DFT results

Q: What does PET-OMat-S (machine-learned potential) give for Ni₄Pt₃ (R3, no. 146)?
A: The bulk modulus K is 211 GPa.

Task: estimate the GGA-PBEsol result for Cs2AgAuS2 (P-6m2).
Answer: bulk modulus K 39 GPa

Q: What does BEEF-vdW give for NS₂ (Im-3, no. 204)?
A: The bulk modulus K is 6 GPa.

Task: estimate the r²SCAN result for CoIn₃Ni₂ (P4/mmm, no. 123).
Answer: bulk modulus K 126 GPa